Simulation summary

Compound, Case, Method, Remark, Result
Al substituting for one Si atom at a depth of 0.4 Å in Si-terminated NbSi2(10-12), -, rev-vdW-DF2, this method missed its lab check on pure metals, "Al-for-Si substitution energy vs. solid aluminum and silicon 0.30 eV; solute segregation energy (zero at the corresponding site 4.1 Å deep, negative where this site is more stable) -0.05 eV"
substitutional Sb at a lattice site 1.9 Å below the ferromagnetic Co(0001) surface, -, rev-vdW-DF2, this method missed its lab check on pure metals, "E_f(Sb_Co) vs. SbH3(g) − 3/2 H2(g) and FM solid Co -0.40 eV; solute segregation energy (zero at the corresponding site 4.0 Å deep, negative where this site is more stable) 0.24 eV"
substitutional Hf at the Co site 4.1 Å below the Al/Co-terminated CoAl(110) surface, -, rev-vdW-DF2, this method missed its lab check on pure metals, E_f(Hf_Co) vs. solid Hf and FM bulk Co 2.61 eV
As in place of one Si atom in the top plane of the Si-terminated hexagonal MoSi2(10-11) surface, -, r2SCAN+rVV10 on rescaled rev-vdW-DF2 geometries, the same calculation in rev-vdW-DF2 missed its lab check on pure metals, "energy change on replacing one silicon atom with arsenic drawn from gaseous AsH3 less 3/2 H2, the removed atom going to solid silicon -1.43 eV; solute segregation energy (zero at the corresponding site 4.5 Å deep, negative where this site is more stable) -1.72 eV"
substitutional I at a lattice site 0.7 Å below the stepped Rh(211) surface, iodine relaxes away from the ideal site, rev-vdW-DF2, "this method missed its lab check on pure metals; metastable, as the impurity lies lower away from the site", "substitution energy ΔE_sub (I source: HI gas minus 0.5 H2, Rh sink: solid Rh) -1.22 eV; solute segregation energy (zero at the corresponding site 4.5 Å deep, negative where this site is more stable) -3.58 eV"
Ni substituting for one Cu atom at a depth of 1.0 Å in Al-terminated θ-CuAl2(001), -, r2SCAN+rVV10 on rescaled rev-vdW-DF2 geometries, the same calculation in rev-vdW-DF2 missed its lab check on pure metals, "E_sub (Ni replacing Cu, vs. solid Cu and FM solid Ni) -1.05 eV; solute segregation energy (zero at the corresponding site 3.5 Å deep, negative where this site is more stable) -0.03 eV"
As in place of one Ru atom 4.6 Å below the Ru(10-10) surface, -, BEEF-vdW on rescaled rev-vdW-DF2 geometries, the same calculation in rev-vdW-DF2 missed its lab check on pure metals, "energy change on replacing one ruthenium atom with arsenic drawn from gaseous AsH3 less 3/2 H2, the removed atom going to solid ruthenium 0.12 eV"
Sn substituting for one Si atom at a depth of 3.0 Å in Si-terminated NiSi2(111), -, RPBE on rescaled rev-vdW-DF2 geometries, the same calculation in rev-vdW-DF2 missed its lab check on pure metals, "substitution energy referenced to solid α-Sn and solid Si 1.23 eV; solute segregation energy (zero at the corresponding site 4.6 Å deep, negative where this site is more stable) -0.04 eV"
one P-for-Si substitution 0.6 Å deep in C54-type TiSi2(111) with Si termination, c > b > a cell setting, RPBE on rescaled rev-vdW-DF2 geometries, the same calculation in rev-vdW-DF2 missed its lab check on pure metals; the clean surface is partly reconstructed, "energy change on replacing one silicon atom with phosphorus drawn from gaseous PH3 less 3/2 H2, the removed atom going to solid silicon -0.59 eV; solute segregation energy (zero at the corresponding site 4.4 Å deep, negative where this site is more stable) -0.48 eV"
substitutional N at the Ta site 0.8 Å below the Si-terminated TaSi2(10-12) surface, nitrogen relaxes away from the ideal site, BEEF-vdW on rescaled rev-vdW-DF2 geometries, "the same calculation in rev-vdW-DF2 missed its lab check on pure metals; a host atom moved far off its site; metastable, as a structure with a displaced host atom lies lower", "energy change on replacing one tantalum atom with nitrogen drawn from gaseous NH3 less 3/2 H2, the removed atom going to solid tantalum 3.10 eV; solute segregation energy (zero at the corresponding site 4.2 Å deep, negative where this site is more stable) -2.06 eV"
substitutional W at the Zr site 4.3 Å below the Si-terminated ZrSi2(021) surface, axes c < a < b, BEEF-vdW on rescaled rev-vdW-DF2 geometries, the same calculation in rev-vdW-DF2 missed its lab check on pure metals, "W-for-Zr substitution energy vs. solid tungsten and zirconium 2.25 eV; solute segregation energy (zero at the corresponding site 4.6 Å deep, negative where this site is more stable) -0.04 eV"
N in place of one Mo atom 1.4 Å below the Mo(100) surface, N relaxes off the site, RPBE on rescaled rev-vdW-DF2 geometries, "the same calculation in rev-vdW-DF2 missed its lab check on pure metals; metastable, as a structure with a displaced host atom lies lower", "energy change on replacing one molybdenum atom with nitrogen drawn from gaseous NH3 less 3/2 H2, the removed atom going to solid molybdenum 0.78 eV; solute segregation energy (zero at the corresponding site 4.6 Å deep, negative where this site is more stable) -1.97 eV"
RhAl(110) slab with one Ga atom substituted at the Al site 2.2 Å below its Al/Rh-terminated surface, -, r2SCAN+rVV10 on rescaled rev-vdW-DF2 geometries, the same calculation in rev-vdW-DF2 missed its lab check on pure metals, "energy change on replacing one aluminum atom with gallium drawn from gaseous GaH3 less 3/2 H2, the removed atom going to solid aluminum -0.74 eV; solute segregation energy (zero at the corresponding site 4.3 Å deep, negative where this site is more stable) -0.03 eV"
Pd(100) with one Pd atom 3.9 Å below the surface replaced by Pt, -, r2SCAN+rVV10 on rescaled rev-vdW-DF2 geometries, the same calculation in rev-vdW-DF2 missed its lab check on pure metals, Pt-for-Pd substitution energy vs. solid platinum and palladium -0.12 eV
one iodine atom incorporated on the silicon sublattice in the outermost plane of the silicon-terminated (110) face of Mo3Si, -, RPBE on rescaled rev-vdW-DF2 geometries, the same calculation in rev-vdW-DF2 missed its lab check on pure metals, "substitution energy ΔE_sub (I source: HI gas minus 0.5 H2, Si sink: solid Si) 0.39 eV; solute segregation energy (zero at the corresponding site 3.2 Å deep, negative where this site is more stable) -4.97 eV"
substitutional Nb at the Si site 0.3 Å below the Ni/Si-terminated NiSi(111) surface, "lattice parameters b < a < c, Nb moves off the lattice site on relaxation", RPBE on rescaled rev-vdW-DF2 geometries, the same calculation in rev-vdW-DF2 missed its lab check on pure metals, "Nb-for-Si substitution energy vs. solid niobium and silicon 0.93 eV; solute segregation energy (zero at the corresponding site 4.9 Å deep, negative where this site is more stable) -0.61 eV"
"W_Al in NiAl(110) (top surface layer, Al/Ni-terminated)", -, r2SCAN+rVV10 on rescaled rev-vdW-DF2 geometries, the same calculation in rev-vdW-DF2 missed its lab check on pure metals, "W-for-Al substitution energy vs. solid tungsten and aluminum 2.83 eV; solute segregation energy (zero at the corresponding site 4.2 Å deep, negative where this site is more stable) 0.24 eV"
substitutional Ti at the Ta site 1.3 Å below the Al-terminated Al3Ta(110) surface, -, BEEF-vdW on rescaled rev-vdW-DF2 geometries, the same calculation in rev-vdW-DF2 missed its lab check on pure metals, "Ti-for-Ta substitution energy vs. solid titanium and tantalum -0.39 eV; solute segregation energy (zero at the corresponding site 4.0 Å deep, negative where this site is more stable) -0.08 eV"
substitutional Ti at the W site 5.1 Å below the Si-terminated (112) surface of tetragonal WSi2, -, rev-vdW-DF2, this method missed its lab check on pure metals, Ti-for-W substitution energy vs. solid titanium and tungsten -0.36 eV
W(100) with one W atom 4.6 Å below the surface replaced by I, -, rev-vdW-DF2, this method missed its lab check on pure metals, "substitution energy ΔE_sub (I source: HI gas minus 0.5 H2, W sink: solid W) 5.14 eV"
Si in place of one Al atom in the top plane of the Al/Sc-terminated Al3Sc(111) surface, -, rev-vdW-DF2, this method missed its lab check on pure metals, "Si-for-Al substitution energy vs. solid silicon and aluminum -0.17 eV; solute segregation energy (zero at the corresponding site 4.9 Å deep, negative where this site is more stable) -0.27 eV"
I substituting for one Si atom at a depth of 2.7 Å in Si-terminated IrSi(011), b < a < c setting, r2SCAN+rVV10 on rescaled rev-vdW-DF2 geometries, "the same calculation in rev-vdW-DF2 missed its lab check on pure metals; a whole plane shifted sideways, so it may depend on the slab's size", "substitution energy ΔE_sub (I source: HI gas minus 0.5 H2, Si sink: solid Si) 4.26 eV"
Hf in place of one Co atom 0.9 Å below the Co/Si-terminated CoSi(100) surface, -, RPBE on rescaled rev-vdW-DF2 geometries, the same calculation in rev-vdW-DF2 missed its lab check on pure metals; the clean slab may be magnetic, E_f(Hf_Co) vs. solid Hf and FM bulk Co 0.13 eV
S filling a single Ni vacancy 4.4 Å beneath the δ-Ni2Si(100) surface with Ni termination, b < a < c setting, BEEF-vdW on rescaled rev-vdW-DF2 geometries, the same calculation in rev-vdW-DF2 missed its lab check on pure metals; the clean slab may be magnetic, "formation energy of substitutional S from gaseous H2S, yielding H2 gas and ferromagnetic bulk Ni 3.08 eV"